[MACE-MPA-0 (machine-learned potential)] CaNiIn2 (space group Cmcm): ΔEf = -0.38 eV per atom
[rSCAN] Fe7Co (space group R-3m) (remark: doubtful: it includes the strain energy of another functional's geometry): ΔEf = -0.06 eV per atom